Ag8SF6 [#148]; r2SCAN shifted to the HSE06 gap; theoretical onset–gap separation (E_onset − E_gap): 0.21 eV; energy at which direct absorption first reaches 10 per micrometre: 2.77 eV; direct-transition absorption coefficient α(589 nm): 4.3 per μm; photovoltaic efficiency limit of a 0.5 μm film from direct optical transitions: 25.2 %